[hybrid DFT (HSE06)] TiVS3 (P21/m), Sb substituting for S (4-fold site), 1 in 18: density of states within about 0.4 eV of the Fermi level = 0.405 states/eV per atom
[DFT (LDA)] Cr5B2Ge (I4/mcm), neutral C interstitial, supercell size: 32 atoms: density of states within about 0.4 eV of the Fermi level = 0.998 states/eV per atom
[DFT (r2SCAN)] Au4Cu3In (C2/m), neutral Cu antisite on the Au site, supercell size: 32 atoms: density of states within about 0.4 eV of the Fermi level = 0.293 states/eV per atom
[hybrid DFT (HSE06)] BaMg3Ga2 (P-1), neutral vacant Mg site (next to 4 Ga and 5 Mg), supercell size: 36 atoms: density of states within about 0.4 eV of the Fermi level = 0.434 states/eV per atom
[MS-PBEl] Y3Fe4Si4 (I-43m): density of states within about 0.4 eV of the Fermi level = 0.795 states/eV per atom
[DFT (r2SCAN)] YCu3Ga2 (Cmmm), neutral Y vacancy, 36-atom cell: density of states within about 0.4 eV of the Fermi level = 0.373 states/eV per atom
[DFT-PBEsol] UAsTe (P4/nmm), Te-site P, 1 out of 8: density of states within about 0.4 eV of the Fermi level = 2.110 states/eV per atom, spin polarisation near the Fermi level = 81.76 %, net spin moment of the cell = 17.48 μB, largest spin moment on one atom = 2.037 μB
[GAM] ThSiSe (I4/mmm), Sb substituting for Si, 1 in 10: density of states within about 0.4 eV of the Fermi level = 0.265 states/eV per atom
[GAM] Cu3SbTe2S2 (P1): density of states within about 0.4 eV of the Fermi level = 0.401 states/eV per atom
[DFT-PBEsol] CuNi2GeO6 (R3), neutral vacant O site (site 2 of 2), supercell size: 40 atoms (remark: doubtful): density of states within about 0.4 eV of the Fermi level = 0.504 states/eV per atom, spin polarisation near the Fermi level = 33.63 %, net spin moment of the cell = 3.781 μB, largest spin moment on one atom = 1.149 μB
[vdW-DF-cx] ZnIn2 (Fm-3m), In-site Cd, 1 out of 16 (remark: doubtful): density of states within about 0.4 eV of the Fermi level = 0.346 states/eV per atom
[hybrid DFT (HSE06)] Ta4Mo2RuCo (R-3m), Mo-site W, 1 out of 8: density of states within about 0.4 eV of the Fermi level = 0.289 states/eV per atom, spin polarisation near the Fermi level = 22.98 %, net spin moment of the cell = 5.308 μB, largest spin moment on one atom = 1.844 μB